amorphous SiO$_{2}$ with 4.1 OH/nm², tricarbonyl(cycloheptatriene)molybdenum adsorbed on a full inhibitor layer of bis(dimethylamino)dimethylsilane (bound by SiMe2(NMe2)2 + H* → SiC4H12N* + C2H7N; 2.1 per nm²), less one molecule per cell,, 1.45 nm² cell, gas at 10 Pa
functional: transition-state theory on rev-vdW-DF2//r2SCAN+rVV10
remark: not checked against measurements; one patch of a glass that a learned potential made; the reference layer relaxed to a lower form; the slab has a lower form; with estimated vibrations
log10 of the equilibrium fractional coverage by the intact molecule, ignoring reactions (250 °C): -7.9

a-Si$_{3}$N$_{4}$ surface bearing 4.3 NH$_{2}$ groups and 4.3 NH groups per nm², acetic acid adsorbed, 1.16 nm² cell, gas at 10 Pa
functional: transition-state theory on optB88-vdW//r2SCAN+rVV10
remark: not checked against measurements; one patch of a glass that a learned potential made; the slab has a lower form
log10 of the equilibrium fractional coverage by the intact molecule, ignoring reactions (250 °C): -4.4